- Na2B2Te3O13 (P1): r²SCAN ΔHf -1.52 eV atom⁻¹
- SrCu5Ge3 (#63): r²SCAN cell volume per atom 16.4 Å³ per atom
- Mn4AsBr5 (#8), element: Mn: PBEsol+U+V average U value from linear response theory 5.27 eV, metal–ligand Hubbard ⟨V⟩ (LR) 0.05 eV, d character of the VBM (PBEsol+U+V) 11 %
- UCuGa (P63/mmc): r²SCAN cell volume per atom 17.6 Å³ per atom